DFT results

At the DFT (r2SCAN) level, the (201) surface of TiIrGe [Pnma] (remark: perhaps lowered by a distortion) shows a surface energy γ of 1.9 J/m^2.
According to DFT (r2SCAN), Ag1 Au3 O8 Sc4 (12-1) [P2/m] has a surface energy γ of 0.8 J/m^2.
At the DFT (r2SCAN) level, Ba1 F24 K3 Sb3 Tc1 (001) [Pmm2] (remark: perhaps lowered by a distortion) shows a surface energy γ of 0.6 J/m^2.
According to DFT (r2SCAN), Al4 Cu2 Li4 Se16 Zn7 (101) [I-42m] (remark: may be polar) has a surface energy γ of 0.5 J/m^2.
At the r²SCAN+rVV10 level, Cs1 N1 O3 (221) [Pnma] shows a surface energy γ of 0.2 J/m^2.
According to DFT (r2SCAN), Ca2 Ga1 Si3 (112) [Imm2] has a surface energy γ of 0.7 J/m^2.
At the DFT (r2SCAN) level, the (111) surface of Ca2NiSi3 [Fmmm] (no spin) shows a surface energy γ of 1.1 J/m^2.
According to DFT (r2SCAN), Ga9 Rh3 Sc2 (023) [C2/c] has a surface energy γ of 1.5 J/m^2.